According to r²SCAN+U, tetragonal CuMnSbO$_6$ in P4$_2$nm, #102 has a number of electrons in occupied 3d states per Cu atom of 8.9, a VBM-referenced center of mass of the occupied Cu 3d partial DOS of -5.22 eV, a number of electrons in occupied 3d states per Mn atom of 4.7, a VBM-referenced center of mass of the occupied Mn 3d partial DOS of -4.25 eV, a number of electrons in occupied 5s states per Sb atom of 0.7 and a VBM-referenced center of mass of the occupied Sb 5s partial DOS of -8.45 eV.

At the r2SCAN level, Zn2VN3 in Cmc21 shows a number of electrons in occupied 3d states per Zn atom of 9.9, a VBM-referenced center of mass of the occupied Zn 3d partial DOS of -5.61 eV, a number of electrons in occupied 3d states per V atom of 3.2, a VBM-referenced center of mass of the occupied V 3d partial DOS of -3.12 eV, a number of electrons in occupied 2p states per N atom of 4.4 and a VBM-referenced center of mass of the occupied N 2p partial DOS of -2.87 eV.